crystal & system & method & remark & result \\
\hline
gaseous MoCl2(OMe) & name: dichloro(methoxo)molybdenum & G0W0@ωB97X-D3(BJ)//ωB97X-D3(BJ) & not checked against measurements & BE of occupied level 7 (levels counted from the highest, degeneracies grouped) 11.9 eV; BE of occupied level 8 (levels counted from the highest, degeneracies grouped) 12.3 eV; BE of occupied level 9 (levels counted from the highest, degeneracies grouped) 12.5 eV; BE of occupied level 10 (levels counted from the highest, degeneracies grouped) 12.7 eV; BE of occupied level 11 (levels counted from the highest, degeneracies grouped) 12.9 eV; BE of occupied level 12 (levels counted from the highest, degeneracies grouped) 13.1 eV \\
gaseous Nb(NMe2)4 & name: tetrakis(dimethylamido)niobium & G0W0@ωB97X-D3(BJ)//ωB97X-D3(BJ) & not checked against measurements & BE of occupied level 7 (levels counted from the highest, degeneracies grouped) 12.7 eV; BE of occupied level 8 (levels counted from the highest, degeneracies grouped) 13.5 eV; BE of occupied level 9 (levels counted from the highest, degeneracies grouped) 14.6 eV; BE of occupied level 10 (levels counted from the highest, degeneracies grouped) 14.9 eV; BE of occupied level 11 (levels counted from the highest, degeneracies grouped) 15.0 eV; BE of occupied level 12 (levels counted from the highest, degeneracies grouped) 15.2 eV \\
gaseous RuH(hfac)(CO)2 & name: dicarbonyl(hexafluoroacetylacetonato)hydridoruthenium & G0W0@ωB97X-D3(BJ)//ωB97X-D3(BJ) & not checked against measurements & BE of occupied level 7 (levels counted from the highest, degeneracies grouped) 14.4 eV; BE of occupied level 8 (levels counted from the highest, degeneracies grouped) 14.9 eV; BE of occupied level 9 (levels counted from the highest, degeneracies grouped) 15.0 eV; BE of occupied level 10 (levels counted from the highest, degeneracies grouped) 15.5 eV; BE of occupied level 11 (levels counted from the highest, degeneracies grouped) 15.6 eV; BE of occupied level 12 (levels counted from the highest, degeneracies grouped) 15.8 eV \\
gaseous MoOBr3 & name: tribromooxomolybdenum & G0W0@ωB97X-D3(BJ)//ωB97X-D3(BJ) & not checked against measurements & BE of occupied level 7 (levels counted from the highest, degeneracies grouped) 12.0 eV; BE of occupied level 8 (levels counted from the highest, degeneracies grouped) 12.3 eV; BE of occupied level 9 (levels counted from the highest, degeneracies grouped) 12.6 eV; BE of occupied level 10 (levels counted from the highest, degeneracies grouped) 12.9 eV; BE of occupied level 11 (levels counted from the highest, degeneracies grouped) 13.2 eV; BE of occupied level 12 (levels counted from the highest, degeneracies grouped) 13.2 eV \\
gaseous PF4 & name: phosphorus tetrafluoride & G0W0@ωB97X-D3(BJ)//ωB97X-D3(BJ) & not checked against measurements & BE of occupied level 7 (levels counted from the highest, degeneracies grouped) 18.0 eV; BE of occupied level 8 (levels counted from the highest, degeneracies grouped) 18.4 eV; BE of occupied level 9 (levels counted from the highest, degeneracies grouped) 19.3 eV; BE of occupied level 10 (levels counted from the highest, degeneracies grouped) 20.0 eV; BE of occupied level 11 (levels counted from the highest, degeneracies grouped) 20.3 eV; BE of occupied level 12 (levels counted from the highest, degeneracies grouped) 23.3 eV \\
gaseous Ru(CO)4(py) & name: tetracarbonyl(pyridine)ruthenium & G0W0@ωB97X-D3(BJ)//ωB97X-D3(BJ) & not checked against measurements & BE of occupied level 7 (levels counted from the highest, degeneracies grouped) 13.9 eV; BE of occupied level 8 (levels counted from the highest, degeneracies grouped) 14.3 eV; BE of occupied level 9 (levels counted from the highest, degeneracies grouped) 14.6 eV; BE of occupied level 10 (levels counted from the highest, degeneracies grouped) 14.9 eV; BE of occupied level 11 (levels counted from the highest, degeneracies grouped) 15.1 eV; BE of occupied level 12 (levels counted from the highest, degeneracies grouped) 15.1 eV \\
gaseous Ge(SiCl3)Cl3 & name: trichloro(trichlorosilyl)germane & G0W0@ωB97X-D3(BJ)//ωB97X-D3(BJ) & - & BE of occupied level 7 (levels counted from the highest, degeneracies grouped) 14.4 eV; BE of occupied level 8 (levels counted from the highest, degeneracies grouped) 14.8 eV; BE of occupied level 9 (levels counted from the highest, degeneracies grouped) 15.4 eV; BE of occupied level 10 (levels counted from the highest, degeneracies grouped) 17.6 eV; BE of occupied level 11 (levels counted from the highest, degeneracies grouped) 19.1 eV \\
gaseous Mo(NH2)4 & name: tetraamidomolybdenum & G0W0@ωB97X-D3(BJ)//ωB97X-D3(BJ) & not checked against measurements & BE of occupied level 7 (levels counted from the highest, degeneracies grouped) 15.7 eV; BE of occupied level 8 (levels counted from the highest, degeneracies grouped) 16.0 eV; BE of occupied level 9 (levels counted from the highest, degeneracies grouped) 25.3 eV \\
gaseous PtMe & name: methylplatinum & G0W0@ωB97X-D3(BJ)//ωB97X-D3(BJ) & not checked against measurements & BE of occupied level 7 (levels counted from the highest, degeneracies grouped) 14.1 eV; BE of occupied level 8 (levels counted from the highest, degeneracies grouped) 22.0 eV \\
gaseous SiCl2 & name: silicon dichloride & G0W0@ωB97X-D3(BJ)//ωB97X-D3(BJ) & not checked against measurements & BE of occupied level 7 (levels counted from the highest, degeneracies grouped) 25.2 eV; BE of occupied level 8 (levels counted from the highest, degeneracies grouped) 26.0 eV \\
gaseous W(CF3)F5 & name: pentafluoro(trifluoromethyl)tungsten & G0W0@ωB97X-D3(BJ)//ωB97X-D3(BJ) & not checked against measurements & BE of occupied level 7 (levels counted from the highest, degeneracies grouped) 17.4 eV; BE of occupied level 8 (levels counted from the highest, degeneracies grouped) 18.5 eV; BE of occupied level 9 (levels counted from the highest, degeneracies grouped) 19.1 eV; BE of occupied level 10 (levels counted from the highest, degeneracies grouped) 20.3 eV; BE of occupied level 11 (levels counted from the highest, degeneracies grouped) 20.7 eV; BE of occupied level 12 (levels counted from the highest, degeneracies grouped) 23.9 eV \\
gaseous Ru(CO)4 & name: tetracarbonylruthenium & G0W0@ωB97X-D3(BJ)//ωB97X-D3(BJ) & not checked against measurements & BE of occupied level 7 (levels counted from the highest, degeneracies grouped) 16.2 eV; BE of occupied level 8 (levels counted from the highest, degeneracies grouped) 16.6 eV; BE of occupied level 9 (levels counted from the highest, degeneracies grouped) 18.8 eV; BE of occupied level 10 (levels counted from the highest, degeneracies grouped) 19.4 eV; BE of occupied level 11 (levels counted from the highest, degeneracies grouped) 19.6 eV; BE of occupied level 12 (levels counted from the highest, degeneracies grouped) 34.6 eV \\
gaseous GeMe3(SiH3) & name: trimethyl(silyl)germane & G0W0@ωB97X-D3(BJ)//ωB97X-D3(BJ) & - & BE of occupied level 7 (levels counted from the highest, degeneracies grouped) 18.0 eV \\
gaseous Ru(NH2) & name: amidoruthenium & G0W0@ωB97X-D3(BJ)//ωB97X-D3(BJ) & not checked against measurements & BE of occupied level 7 (levels counted from the highest, degeneracies grouped) 10.5 eV; BE of occupied level 8 (levels counted from the highest, degeneracies grouped) 12.2 eV; BE of occupied level 9 (levels counted from the highest, degeneracies grouped) 12.8 eV; BE of occupied level 10 (levels counted from the highest, degeneracies grouped) 15.4 eV; BE of occupied level 11 (levels counted from the highest, degeneracies grouped) 24.8 eV \\
gaseous CF3CHFCF3 & name: 1,1,1,2,3,3,3-heptafluoropropane & G0W0@ωB97X-D3(BJ)//ωB97X-D3(BJ) & - & BE of occupied level 7 (levels counted from the highest, degeneracies grouped) 17.6 eV; BE of occupied level 8 (levels counted from the highest, degeneracies grouped) 19.0 eV; BE of occupied level 9 (levels counted from the highest, degeneracies grouped) 20.0 eV \\
gaseous As(NEtMe)2(OH) & name: bis(ethylmethylamino)(hydroxy)arsine & G0W0@ωB97X-D3(BJ)//ωB97X-D3(BJ) & - & BE of occupied level 7 (levels counted from the highest, degeneracies grouped) 12.6 eV; BE of occupied level 8 (levels counted from the highest, degeneracies grouped) 13.1 eV; BE of occupied level 9 (levels counted from the highest, degeneracies grouped) 13.6 eV; BE of occupied level 10 (levels counted from the highest, degeneracies grouped) 14.0 eV; BE of occupied level 11 (levels counted from the highest, degeneracies grouped) 14.7 eV; BE of occupied level 12 (levels counted from the highest, degeneracies grouped) 15.0 eV \\
gaseous Ti(OH) & name: hydroxotitanium & G0W0@ωB97X-D3(BJ)//ωB97X-D3(BJ) & not checked against measurements; a ground state's spin is unsure & BE of occupied level 7 (levels counted from the highest, degeneracies grouped) 29.2 eV \\
gaseous Nb(OMe)3 & name: trimethoxoniobium & G0W0@ωB97X-D3(BJ)//ωB97X-D3(BJ) & not checked against measurements & BE of occupied level 7 (levels counted from the highest, degeneracies grouped) 22.1 eV; BE of occupied level 8 (levels counted from the highest, degeneracies grouped) 30.2 eV \\
gaseous AsClBr2 & name: dibromochloroarsine & G0W0@ωB97X-D3(BJ)//ωB97X-D3(BJ) & - & BE of occupied level 7 (levels counted from the highest, degeneracies grouped) 14.0 eV; BE of occupied level 8 (levels counted from the highest, degeneracies grouped) 14.3 eV; BE of occupied level 9 (levels counted from the highest, degeneracies grouped) 19.5 eV \\
gaseous ScCl2(OEt) & name: dichloro(ethoxo)scandium & G0W0@ωB97X-D3(BJ)//ωB97X-D3(BJ) & not checked against measurements & BE of occupied level 7 (levels counted from the highest, degeneracies grouped) 14.0 eV; BE of occupied level 8 (levels counted from the highest, degeneracies grouped) 14.9 eV; BE of occupied level 9 (levels counted from the highest, degeneracies grouped) 16.3 eV; BE of occupied level 10 (levels counted from the highest, degeneracies grouped) 16.7 eV; BE of occupied level 11 (levels counted from the highest, degeneracies grouped) 20.8 eV; BE of occupied level 12 (levels counted from the highest, degeneracies grouped) 23.9 eV \\
gaseous AsMe2(NCO) & name: (isocyanato)dimethylarsine & G0W0@ωB97X-D3(BJ)//ωB97X-D3(BJ) & - & BE of occupied level 7 (levels counted from the highest, degeneracies grouped) 15.1 eV; BE of occupied level 8 (levels counted from the highest, degeneracies grouped) 15.6 eV; BE of occupied level 9 (levels counted from the highest, degeneracies grouped) 15.8 eV; BE of occupied level 10 (levels counted from the highest, degeneracies grouped) 17.1 eV; BE of occupied level 11 (levels counted from the highest, degeneracies grouped) 19.8 eV \\
gaseous MoMe2 & name: dimethylmolybdenum & G0W0@ωB97X-D3(BJ)//ωB97X-D3(BJ) & not checked against measurements & BE of occupied level 7 (levels counted from the highest, degeneracies grouped) 10.2 eV; BE of occupied level 8 (levels counted from the highest, degeneracies grouped) 13.5 eV; BE of occupied level 9 (levels counted from the highest, degeneracies grouped) 13.8 eV; BE of occupied level 10 (levels counted from the highest, degeneracies grouped) 21.3 eV \\
gaseous RuF2Cl2 & name: dichlorodifluororuthenium & G0W0@ωB97X-D3(BJ)//ωB97X-D3(BJ) & not checked against measurements; a ground state's spin is unsure & BE of occupied level 7 (levels counted from the highest, degeneracies grouped) 12.5 eV; BE of occupied level 8 (levels counted from the highest, degeneracies grouped) 13.0 eV; BE of occupied level 9 (levels counted from the highest, degeneracies grouped) 13.2 eV; BE of occupied level 10 (levels counted from the highest, degeneracies grouped) 14.1 eV; BE of occupied level 11 (levels counted from the highest, degeneracies grouped) 14.4 eV; BE of occupied level 12 (levels counted from the highest, degeneracies grouped) 14.6 eV \\
gaseous Si(NCO) & name: (isocyanato)silicon & G0W0@ωB97X-D3(BJ)//ωB97X-D3(BJ) & not checked against measurements & BE of occupied level 7 (levels counted from the highest, degeneracies grouped) 17.6 eV; BE of occupied level 8 (levels counted from the highest, degeneracies grouped) 20.2 eV; BE of occupied level 9 (levels counted from the highest, degeneracies grouped) 29.3 eV; BE of occupied level 10 (levels counted from the highest, degeneracies grouped) 34.3 eV \\
gaseous Ti(NH2)4 & name: tetraamidotitanium & G0W0@ωB97X-D3(BJ)//ωB97X-D3(BJ) & not checked against measurements & BE of occupied level 7 (levels counted from the highest, degeneracies grouped) 25.4 eV \\
gaseous SO2F2 & name: sulfuryl fluoride & G0W0@ωB97X-D3(BJ)//ωB97X-D3(BJ) & - & BE of occupied level 7 (levels counted from the highest, degeneracies grouped) 18.4 eV; BE of occupied level 8 (levels counted from the highest, degeneracies grouped) 18.4 eV; BE of occupied level 9 (levels counted from the highest, degeneracies grouped) 19.9 eV \\
gaseous W(CO)(NH3) & name: ammine(carbonyl)tungsten & G0W0@ωB97X-D3(BJ)//ωB97X-D3(BJ) & not checked against measurements & BE of occupied level 7 (levels counted from the highest, degeneracies grouped) 14.7 eV; BE of occupied level 8 (levels counted from the highest, degeneracies grouped) 15.1 eV; BE of occupied level 9 (levels counted from the highest, degeneracies grouped) 15.3 eV; BE of occupied level 10 (levels counted from the highest, degeneracies grouped) 15.6 eV; BE of occupied level 11 (levels counted from the highest, degeneracies grouped) 18.0 eV; BE of occupied level 12 (levels counted from the highest, degeneracies grouped) 18.5 eV \\
gaseous CoCl(CO)3 & name: tricarbonylchlorocobalt & G0W0@ωB97X-D3(BJ)//ωB97X-D3(BJ) & not checked against measurements; a ground state's spin is unsure & BE of occupied level 7 (levels counted from the highest, degeneracies grouped) 11.6 eV; BE of occupied level 8 (levels counted from the highest, degeneracies grouped) 12.1 eV; BE of occupied level 9 (levels counted from the highest, degeneracies grouped) 15.6 eV; BE of occupied level 10 (levels counted from the highest, degeneracies grouped) 15.9 eV; BE of occupied level 11 (levels counted from the highest, degeneracies grouped) 17.2 eV; BE of occupied level 12 (levels counted from the highest, degeneracies grouped) 17.4 eV \\
gaseous As(OH) & name: hydroxoarsenic & G0W0@ωB97X-D3(BJ)//ωB97X-D3(BJ) & not checked against measurements & BE of occupied level 7 (levels counted from the highest, degeneracies grouped) 16.4 eV; BE of occupied level 8 (levels counted from the highest, degeneracies grouped) 19.0 eV; BE of occupied level 9 (levels counted from the highest, degeneracies grouped) 20.2 eV; BE of occupied level 10 (levels counted from the highest, degeneracies grouped) 31.4 eV \\